Relaxed structures from a DFT study of a free-standing (001) film of 4 cation layers cut from polar orthorhombic (Pca21) HfO2; polar axis c, bare, faces named by its polarization as cut

They can include metastable forms, forms that only their symmetry keeps from distorting, and reference structures, such as a clean host or a free molecule. Many lattices were held, and may come from another functional. Learned potentials proposed many of the starting structures, and made any amorphous part.

A film (8 Hf and 16 O atoms), relaxed in r2SCAN+rVV10:
24
Lattice="5.0147 0 0 0 5.2247 0 0 0 23.9" pbc="T T F"
O 2.687 1.882 7.02
O 0.18 4.495 7.02
Hf 1.481 0.598 7.895
Hf 3.989 3.21 7.895
O 0.036 1.709 8.741
O 2.544 4.322 8.741
O 2.321 1.401 9.744
O 4.828 4.014 9.744
Hf 0.843 2.518 10.62
Hf 3.351 5.13 10.62
O 4.779 1.072 11.515
O 2.272 3.685 11.515
O 2.405 0.876 12.385
O 4.912 3.489 12.385
Hf 3.781 2.026 13.282
Hf 1.274 4.638 13.282
O 0.193 0.923 14.164
O 2.701 3.535 14.164
O 2.925 1.219 15.153
O 0.417 3.831 15.153
Hf 4.366 0.101 16.004
Hf 1.858 2.714 16.004
O 0.557 1.386 16.88
O 3.065 3.998 16.88
